According to PBEsol, SiO2: α-quartz with 1 O and 1 H added, in charge state +1, structure 739a40 has an E_rel (start = 0) of 0.09 eV.
At the PBEsol level, Si: the Si(001) surface with 1 B and 1 C added, structure 60cc3f shows an E_rel (start = 0) of 0.00 eV.
At the PBEsol level, HfO2: polar orthorhombic HfO2 with 1 La, 1 O, 1 Y and 2 H added, and 2 Hf removed, in charge state −2, structure 2b546f shows an E_rel (start = 0) of -1.77 eV.
According to PBEsol, SiC: 4H-SiC with 1 B, 2 C and 1 O added, and 1 Si removed, in charge state −1, structure 46358a has an E_rel (start = 0) of -0.60 eV.
According to PBEsol, BN: monolayer hexagonal BN with 2 N removed, structure e84acd has an E_rel (start = 0) of -1.75 eV.
According to PBEsol, InAs: the InAs(110) surface with 1 O and 1 Si added, structure f61d92 has an E_rel (start = 0) of 1.04 eV.
At the PBEsol level, TiN: the TiN(001) surface with 1 O and 2 H added, and 1 Ti removed, structure e525e0 shows an E_rel (start = 0) of -0.36 eV.
According to PBEsol, GaN: GaN with 4 H added, structure 1c67e2 has an E_rel (start = 0) of -1.65 eV.
At the PBEsol level, Al2O3: the α-Al2O3(0001) surface with 2 F and 2 H added, structure a932b6 shows an E_rel (start = 0) of 2.72 eV.
At the PBEsol level, Ge: germanium with 2 C and 1 P added, and 4 Ge removed, in charge state +1, structure 2e04db shows an E_rel (start = 0) of -0.08 eV.